{"compound": "Hf4S3Se3Te2", "space_group": "P3m1", "system": "neutral Hf vacancy (site 3 of 4), 36-atom cell, from the pure elements", "method": "r2SCAN+D3(BJ)", "energy of formation [eV]": 4.93}